Simulation summary

compound & system & method & remark & shortest B-Si distance from the solute [Å] & Bader charge of the B solute [e] & Voronoi volume of the B solute [Å³] \\
\hline
substitutional B in the Σ5 (210) symmetric tilt grain boundary about [001] in diamond-cubic Si & most stable site, charge -1, one solute atom per 0.99 nm² & r²SCAN & no finite-size charge correction & 2.04 & -1.67 & 14.3 \\